DFT results

When KZnInP2 (space group C2/m) is calculated with HSE06, the calculated Eg^dir is 1.65 eV and the calculated band-gap energy (incl. SOC) is 1.63 eV.
We ran r2SCAN+rVV10 on CeAg3Cl7 (space group Cm) and found that its ⟨V_Bader⟩(Ag) is 19.9 Å3, its ⟨V_Bader⟩(Ce) is 18.0 Å3 and its ⟨V_Bader⟩(Cl) is 28.1 Å3.
When MgPd14Sn (space group P4/mmm) is calculated with r²SCAN, the C11 is 251 GPa, the C12 is 104 GPa, the C13 is 157 GPa, the C33 is 200 GPa, the C44 is 74.3 GPa and the C66 is 25.1 GPa.
When V2OF7 (space group Cm) is calculated with HSE06, the calculated band gap is 3.48 eV.
We ran r2SCAN+rVV10 on TlLaSn2Cl8 (space group P-1) and found that its average net Bader charge per Tl atom is 0.78 e, its average net Bader charge per La atom is 2.13 e, its average net Bader charge per Sn atom is 1.35 e and its average net Bader charge per Cl atom is -0.70 e.
We ran HSE06 on CsCoCrF6 (space group C2/m) and found that its calculated Eg^dir is 3.68 eV.
When Ta3V8W (space group P3m1) is calculated with r²SCAN, the electric field gradient (EFG) Vzz at tungsten nuclei is 1.22 ×10²¹ V/m² and the tungsten electric field gradient (EFG) asymmetry parameter is 0.00.
We ran r2SCAN+rVV10 on MgMnSe2 (space group Pna21) and found that its conduction-band effective mass is 0.49 m0.
We ran r²SCAN on BaAg3In3 (space group Pmmn) and found that its average net Bader charge per Ba atom is 1.26 e, its average net Bader charge per Ag atom is -0.51 e and its average net Bader charge per In atom is 0.09 e.
When Ag6Zn2Ga (space group C2/c) is calculated with r²SCAN, the Drude plasma frequency is 6.74 eV, the RMS Fermi velocity is 10.5 ×10⁵ m/s, the ρ·λ is 12.1 ×10⁻¹⁶ Ω m², the minimum plasma frequency is 6.56 eV, the maximum plasma energy ħω_p is 7.07 eV and the product of bulk resistivity and mean free path (ρ0λ) along the optimal axis is 10.8 ×10⁻¹⁶ Ω m².
We ran r2SCAN+rVV10 on CsFeS2 (space group Immm) and found that its a-axis electron effective mass is 2.6 m0, its electron mass parallel to the b-axis is 14 m0 and its electron effective mass along c is 24 m0.
When Ti3MoRh (space group Cmcm) is calculated with r²SCAN, the Drude plasma frequency is 2.94 eV, the RMS Fermi velocity is 2.70 ×10⁵ m/s, the ρ·λ is 17.4 ×10⁻¹⁶ Ω m², the minimum plasma frequency is 2.26 eV, the maximum plasma energy ħω_p is 3.24 eV and the product of bulk resistivity and mean free path (ρ0λ) along the optimal axis is 13.7 ×10⁻¹⁶ Ω m².